{"compound": "4H-SiC(0001), with one H on each top Si atom, after adsorbing 6.1 HCl per nm²", "system": "reaction HCl(g) → HCl(surface, split or whole), A = 0.98 nm² per surface cell", "method": "RPBE//r2SCAN+rVV10", "remark": "r2SCAN+rVV10 missed its lab check on metals; a rebuilt layer, which a real surface needn't reach; on the hexagonally stacked one of this polytype's two terraces", "mean energy of reaction for building up this coverage from zero [eV]": -0.21, "average reaction energy from 4.1 per nm² to this coverage [eV]": -0.28}
{"compound": "low-density non-crystalline InGaZnO4 (mass density 5.24 g/cm³)", "system": "O atom (bonded to 2 Ga and 2 Zn at 1.87 to 2.27 Å), sample 6, generated by quenching, no defect introduced", "method": "r²SCAN", "remark": "such values missed their lab check; a learned potential made the glass", "oxygen-17 quadrupolar coupling C_Q [MHz]": 4.58, "asymmetry parameter of the nuclear quadrupole interaction": 0.82}
{"compound": "Mg-Ti co-doped wurtzite GaN with 4.17% Mg and 4.17% Ti on the cation sites", "system": "0 GPa, Ga44Mg2Ti2N48 quasirandom supercell, single configuration", "method": "r²SCAN", "remark": "not checked against measurements", "electromechanical coupling factor kt² [%]": 1.7}
{"compound": "a-SiO2 (4.1 OH/nm²)", "system": "reaction O-[C8H11O2Si]* + HfCl4 → O-HfCl3* + [C8H11O2Si]Cl at a full inhibitor layer of trimethoxy(phenyl)silane (bound by SiPh(OMe)3 + H* → SiC8H11O2* + CH4O; 2.1 per nm²), less one molecule per cell,, slab cell with a surface area of 1.45 nm²", "method": "optB88-vdW//r2SCAN+rVV10", "remark": "not checked against measurements; one patch of a glass that a learned potential made; the reference layer relaxed to a lower form; the slab has a lower form", "apparent activation energy relative to the separated reactants [eV]": 0.85, "E_TS − E_IS, with the adsorbed state as initial state (IS) [eV]": 2.31, "E(adsorbed products) − E(separated reactants) [eV]": -0.07, "reaction energy between isolated reactants and isolated products [eV]": 1.33}
{"compound": "RuSi (ruthenium monosilicide)", "space_group": "#221", "system": "Ru-rich by 0.2 at.%", "method": "r2SCAN + dilute-defect thermodynamics", "remark": "this method missed its lab check on diffusion in compounds; may depend on the cell's size", "effective activation energy for diffusion via the Si antisite-vacancy pair at 300 °C (formation + migration) [eV]": 6.96}
{"compound": "reaction Ti(NH2)F2* + H* → Ti(NH2)F* + HF* on the N/Ti-terminated TiN(100) surface", "method": "harmonic transition-state theory on RPBE//rev-vdW-DF2", "remark": "freeing the products takes more than this barrier; a reactant or product has no intact minimum", "log10 of the forward rate constant in s⁻¹ at 200 °C, per site at unit coverages": -4.9, "log10 of the forward rate constant in s⁻¹ at 300 °C, per site at unit coverages": -1.8, "log10 of the forward rate constant in s⁻¹ at 400 °C, per site at unit coverages": 0.4}
{"compound": "rutile-type TiO2", "system": "(111) layer strained 50% of the way to a lattice match with MoO2, symmetry C2/c, ideal rutile parent-cell axes, a ≤ b", "method": "LDA", "remark": "the same calculation in r2SCAN+rVV10 missed its lab check; r2SCAN+rVV10 missed a lab check of how strain shifts anatase's soft mode; undoped rutile TiO2 comes out much too soft", "wavenumber of the soft transverse optical phonon polarised along a [cm^-1]": 110, "soft-mode frequency (E ∥ b) [cm^-1]": 110, "c-axis soft-mode frequency [cm^-1]": 90, "a-axis soft-mode contribution normalized to the a-axis ionic dielectric constant": 0.24, "b-axis soft-mode contribution normalized to the b-axis ionic dielectric constant": 0.24, "soft-mode share of the c-axis lattice permittivity": 0.44}
{"compound": "monoclinic hafnium oxide", "space_group": "#14", "system": "Si–H complex (Si_Hf–H_i), charge +1, C1 symmetry, local vibrational mode: the 2nd highest of 6, a bend or wag of H across its bond to O", "method": "r²SCAN", "fractional contribution of the defect's hydrogen atom to the kinetic energy of the mode": 0.94, "squared amplitude of the normalised mass-weighted eigenvector on one O atom at a distance of 0.99 Å from the defect H": 0.03}
{"compound": "wurtzite gallium nitride", "space_group": "#186", "system": "B–vacancy complex (B_Ga–Vac_Ga), charge -2, spin 1/2, about C1 symmetry, nucleus: N with 1 B at 1.60 Å and 2 Ga at 1.99 to 2.00 Å, with the most spin", "method": "PBEsol on HSE06 geometries", "isotropic part of the nitrogen-14 hyperfine tensor [MHz]": 21.0, "axial part b of the ¹⁴N hyperfine interaction (A∥ = a_iso + 2b) [MHz]": 28.2, "¹⁴N nuclear quadrupole coupling constant [MHz]": 1.66, "Voronoi spin population of the atom [electrons]": 0.609}
{"compound": "fluorinated MgO(111), with 13.1 bridging F per nm²", "system": "surface O atom (bonded to 3 Mg, and to O of the adsorbate; 2.7 Å below the adsorbate-free surface's top heavy atom) beside adsorbed atomic O, surface coverage 1.09 nm⁻²", "method": "PBEsol ΔSCF on r2SCAN+rVV10 geometries", "remark": "its lab check passed, but had no case like this; a bond of the surface opens", "BE(O 1s) relative to E_vac of the surface prior to adsorption (single-line experimental calibration) [eV]": 538.77, "O 1s chemical shift referenced to the substrate's own O 1s line [eV]": 2.05}
{"compound": "Al(C2H5)(EtCp) adsorbed on Al/Ir-terminated IrAl(110)", "method": "RPBE//rev-vdW-DF2", "remark": "the same calculation in rev-vdW-DF2 missed its lab check", "formation energy relative to Al(s), CH4(g) and H2(g) [eV]": 8.12}
{"compound": "gas-phase reaction MoCpH(CO)3 + H2 → MoH2(CO)3 + CpH", "method": "CCSD(T)//PBE0-D3(BJ)", "remark": "not checked against measurements; the saddle lies below the separated products; oxidative addition wasn't searched", "enthalpy of activation at 298 K (one step, relative to separated reactants) [kJ mol⁻¹]": 262.6}
{"compound": "intermediate of the gas-phase oxidative addition Ru(C2H5)Cp(CO) + H2 → RuH2(C2H5)Cp(CO)", "system": "singlet, both breaking and forming bonds present", "method": "PW6B95-D3(BJ)//ωB97X-D3(BJ)", "remark": "not checked against measurements", "298 K enthalpy referenced to the isolated reactants [kJ mol⁻¹]": -27.1}
{"compound": "HfZrO4 (HZO)", "space_group": "#4", "system": "substitutional As on the Zr site (As_Zr), ordered phase of the alloy", "method": "r²SCAN", "closest arsenic–oxygen distance, charge state +1 [Å]": 1.81, "magnitude of the As displacement from its lattice site for defect charge +1 [Å]": 0.29, "closest arsenic–oxygen distance, charge state -1 [Å]": 1.86, "magnitude of the As displacement from its lattice site for defect charge -1 [Å]": 0.36}
{"compound": "amorphous indium zinc oxide with an atomic In:Zn ratio of 1:3", "system": "In atom (with a share of the trapped electrons; neighbours O at 2.09, 2.22, 2.25 and 2.47 Å; nearest metal Zn at 2.91 Å; 3.88 Å from the defect) at an O vacancy holding one H (charge -1; as H on metal; the missing O was bonded to 1 In and 3 Zn; nearest metals Zn at 2.0 Å, Zn at 2.1 Å, Zn at 2.4 Å, In at 2.5 Å and Zn at 3.1 Å)", "method": "HSE06 ΔSCF on r2SCAN geometries", "remark": "not checked against measurements; a learned potential made the glass; it may ionize in a larger cell; metals trap two of the electrons, and in HSE06 such forms are almost never as stable as charge +1; includes a lasting rearrangement of the glass; without the cell's charged background, about 0.2 eV higher per unit of positive charge", "In 3d core-level binding energy shift relative to the In average in the defect-free film [eV]": -0.83}
{"compound": "reaction Ru(Me-amd)2(CO)* → Ru(Me-amd)(CO)* + Me-amd* on Ru(10-15)", "system": "Me-amd: N,N'-dimethylacetamidinate", "method": "harmonic transition-state theory on optB88-vdW//rev-vdW-DF2", "remark": "the same calculation in rev-vdW-DF2 missed its lab check on barriers; the barrier may be too low, as DFT didn't follow the whole path", "log10 k_fwd (s⁻¹) at 200 °C": 12.6, "log10 k_fwd (s⁻¹) at 300 °C": 12.7, "log10 k_fwd (s⁻¹) at 400 °C": 12.7, "log10 of the backward rate constant in site⁻¹ s⁻¹ at 300 °C and unit coverages": 6.3}